Calculated properties

crystal; case; method; remark; result
decomposition of adsorbed Al(CH3)3 to adsorbed Al(CH3)2 and adsorbed CH3 on Mo(110) with 6.2 preadsorbed O atoms per nm²; 1.12 nm² cell; RPBE//rev-vdW-DF2; -; energy of the transition state relative to the gas-phase reactant 0.15 eV
the reaction N2H4* → 2 NH2* on Ru(0001) precovered with 2.0 tmm per nm²; 1.02 nm² cell, tmm: trimethylenemethane; optB88-vdW//rev-vdW-DF2; "the same calculation in rev-vdW-DF2 missed its lab check on clean surfaces' barriers; any barrier to entering the layer is left out"; energy of the transition state relative to the gas-phase reactant -1.05 eV
SiHCl3(ads) → SiCl3(ads) + H(ads) on NiSi2(111) (Si termination, Si precoverage 15.6 nm⁻²); 1.15 nm² cell; RPBE//rev-vdW-DF2; -; "energy of the transition state relative to the gas-phase reactant 1.19 eV; energy of the transition state less that on the clean surface, both relative to the gas 0.30 eV"
the reaction MoI4* → MoI3* + I* on Si-terminated tetragonal MoSi2(112) precovered with 7.3 H per nm²; 1.24 nm² cell; r²SCAN+rVV10//rev-vdW-DF2; "the same calculation in rev-vdW-DF2 missed its lab check on clean surfaces' barriers; the surface itself rearranges; the layer rearranges into a higher form than its reference, and a lower one may exist"; energy of the transition state relative to the gas-phase reactant -1.79 eV
the reaction SiH(CH3)3* → SiH(CH3)2* + CH3* on Ir(111) precovered with 1.9 hfac per nm²; 1.61 nm² cell, hfac: hexafluoroacetylacetonate; RPBE//rev-vdW-DF2; "the barrier may be too high, as the path starts above the reactants' lowest state; further bonds break past the saddle"; energy of the transition state relative to the gas-phase reactant 3.32 eV
elementary step SiH2Cl2* → SiH2Cl* + Cl* on the Si termination of TaSi2(10-12) at 15.7 nm⁻² F precoverage; 1.53 nm² cell; rev-vdW-DF2; "this method missed its lab check on clean surfaces' barriers; the layer has a lower arrangement that the search missed; the surface itself rearranges; counts from the reactant's rearranged layer; the top may be too high, as its layer is in a higher form than the reactant's; the search may have missed a lower arrangement of the layer; may include a further rebuilding of the surface"; energy of the transition state relative to the gas-phase reactant 2.65 eV
reaction NiCp(NO)* → Ni(cyclo[CCHCHCHCH])(NO)* + H* on Al-terminated NiAl(100); -; optB88-vdW//rev-vdW-DF2; "the same calculation in rev-vdW-DF2 missed its lab check; it probably has a faster way to split"; energy of the transition state relative to the gas-phase reactant -2.84 eV
Rh(acac)(CO)2(ads) → Rh(CH3C(O)CHC(CH2)O)(CO)2(ads) + H(ads) on Rh(111) at a preadsorbed C2H5 coverage of 5.1 nm⁻²; 1.57 nm² cell, acac: acetylacetonate; RPBE//rev-vdW-DF2; the barrier may be too high, as the path starts above the reactants' lowest state; "energy of the transition state relative to the gas-phase reactant 4.53 eV; energy of the transition state less that on the clean surface, both relative to the gas 4.78 eV"
the reaction CH2CHNCCH2* → CH2CNCCH2* + H* on Co/Si-terminated CoSi2(110); -; r²SCAN+rVV10//rev-vdW-DF2; the same calculation in rev-vdW-DF2 missed its lab check; energy of the transition state relative to the gas-phase reactant -2.64 eV
the reaction Cu(P(CH3)3)(Cp)* → Cu(P(CH3)3)* + (Cp)* on Al-terminated θ-CuAl2(001) precovered with 3.3 (Cp) per nm²; 1.83 nm² cell; optB88-vdW//rev-vdW-DF2; "the same calculation in rev-vdW-DF2 missed its lab check on clean surfaces' barriers; the barrier may be far too high, as the path may not begin at the reactant's lowest pose; the surface itself rearranges; the layer rearranges into a higher form than its reference, and a lower one may exist; the search may have missed a lower arrangement of the layer; any barrier to entering the layer is left out"; energy of the transition state relative to the gas-phase reactant -0.63 eV
SiH3CH3* → CH3* + SiH3* on F-precovered, Si-terminated NbSi2(10-12) (16.3 F/nm²); 1.53 nm² cell; r²SCAN+rVV10//rev-vdW-DF2; "the same calculation in rev-vdW-DF2 missed its lab check on clean surfaces' barriers; the layer has a lower arrangement that the search missed; the surface itself rearranges; the layer rearranges into a higher form than its reference, and a lower one may exist; may include a further rebuilding of the surface; a lower path, on which other bonds change too, may exist"; energy of the transition state relative to the gas-phase reactant 4.66 eV
elementary step Si2Cl6* → SiCl2SiCl3* + Cl* on the Si termination of Mo3Si(110) at 14.8 nm⁻² F precoverage; 1.35 nm² cell; RPBE//rev-vdW-DF2; "the layer has a lower arrangement that the search missed; the surface itself rearranges; counts from the reactant's rearranged layer; the top may be too high, as its layer is in a higher form than the reactant's; may include a further rebuilding of the surface; a lower path may have been missed"; energy of the transition state relative to the gas-phase reactant 4.33 eV